Computed values

## CuNiAl2 [P4/mmm]
LDA results
remark: doubtful: it includes the strain energy of another functional's geometry
mixing enthalpy with respect to Pm3̄m NiAl and Pm3̄m CuAl: -35.66 meV per atom

## CuNi3Al4 [Im-3m]
PBEsol results
remark: doubtful: it includes the strain energy of another functional's geometry
mixing enthalpy with respect to Pm3̄m NiAl and Pm3̄m CuAl: -22.29 meV per atom